Calculated properties

| compound | symmetry | method | largest on-site spin moment [Bohr magnetons] |
|---|---|---|---|
| TiV3O6 | R3 | HISS | 2.300 |
| Sr2MnSnO6 | I4/m | AK13 | 2.900 |